Y4TaSbNb2O16 (C2) was studied in PBEsol, where its mean distance from Ta to its 4 nearest neighbours equals 1.912 Å and its mean distance from Sb to its 4 nearest neighbours equals 1.947 Å.